{"compound": "FrKAt2", "space_group": "#166", "method": "r2SCAN+rVV10 shifted to the HSE06 gap", "refractive index at 589 nm (across c)": 1.87, "refractive index at 589 nm (along c)": 1.88}
{"compound": "Cr2UVO8", "space_group": "Cmmm", "method": "r2SCAN+U shifted to the HSE06 gap", "refractive index at 589 nm (along a)": 2.92, "refractive index at 589 nm (along b)": 2.49, "refractive index at 589 nm (along c)": 2.70}
{"compound": "Al10Si2O19", "space_group": "#36", "method": "r2SCAN shifted to the HSE06 gap", "refractive index at 589 nm (along a)": 1.62, "refractive index at 589 nm (along b)": 1.62, "refractive index at 589 nm (along c)": 1.63}
{"compound": "CdS2O6F2", "space_group": "#147", "method": "r2SCAN+rVV10 shifted to the HSE06 gap", "refractive index at 589 nm (across c)": 1.57, "refractive index at 589 nm (along c)": 1.51}
{"compound": "LiGdS2", "space_group": "#141", "method": "r2SCAN shifted to the HSE06 gap", "refractive index at 589 nm (across c)": 2.51, "refractive index at 589 nm (along c)": 2.48}
{"compound": "BeCrSnF6", "space_group": "P1", "method": "r2SCAN+U+rVV10 shifted to the HSE06 gap", "refractive index at 589 nm (at 43° from b)": 1.59, "refractive index at 589 nm (at 36° from c)": 1.61, "refractive index at 589 nm (at 55° from c)": 1.63}
{"compound": "Cd3CoCl8", "space_group": "#166", "method": "r2SCAN+U+rVV10 shifted to the HSE06 gap", "refractive index at 589 nm (across c)": 1.89, "refractive index at 589 nm (along c)": 1.83}
{"compound": "NiCo3F8", "space_group": "#1", "method": "r2SCAN+U shifted to the HSE06 gap", "refractive index at 589 nm (at 20° from b)": 1.49, "refractive index at 589 nm (at 33° from a)": 1.49, "refractive index at 589 nm (at 7° from c)": 1.52}